* CsSbN$_2$ (space group Fd$\bar{3}$m): DFT-PBEsol (remark: without LO-TO splitting) highest Γ-point phonon frequency 1048 1/cm
* KPbTa₂O₆ (space group Fm3̄m, cubic), +1% [110] uniaxial strain: DFT-PBEsol atomic volume 13.0 Å³/atom
* ZnS (zinc monosulfide) (space group P3m1): DFT (LDA) calculated E$_g$ 1.94 eV [measured: ZnS (phase not stated): band gap = 3.6 eV (bulk)]
* SrSnZr$_2$O$_6$ (space group R3): DFT-r2SCAN density 5.050 g/cm^3
* K3AsP2 (space group C2/c), +1.6% uniaxial strain along [100], other dimensions held: DFT-PBEsol (remark: doubtful) CBM effective mass 1.64 mₑ
* Co4PtFe (space group Pmm2): DFT-PBEsol atomic volume 11.4 Å³/atom
* ZrPtS4 (space group P2/m), +1% uniaxial strain along [001]: optB88-vdW CBM effective mass 0.44 mₑ
* W2Ru5Ni (space group Amm2): DFT-PBEsol (remark: without LO-TO splitting) highest Γ-point phonon frequency 264 1/cm
* CoNi$_2$Sn$_8$ (space group P$\bar{1}$): DFT-PBEsol calculated E$_g$ 0.00 eV
* In$_2$Ga$_2$AsSb$_3$ (space group R$\bar{3}$m), uniaxially strained by -1.5% along [0001]: DFT (LDA) (remark: doubtful) near-Fermi-level density of states (DOS, window half-width ≈ 0.2 eV) 0.595 states/eV per atom
* Y$_8$ON (space group C2): DFT-PBEsol near-Fermi-level density of states (DOS, window half-width ≈ 0.2 eV) 1.208 states/eV per atom
* PbMoF6 (space group Fm-3m): DFT-r2SCAN density 4.045 g/cm^3, avg. NN distance r$_{NN}$ 2.024 Å, lattice parameter a 8.815 Å, closest interatomic contact involving lead 2.444 Å